Calculated properties

| formula | symmetry | theory | lowest q = 0 optical phonon frequency ν_opt (minus sign if imaginary) [cm-1] |
|---|---|---|---|
| ThTlLiSe₃ | Cmcm | MACE-MPA-0 (machine-learned potential) | 10.98 |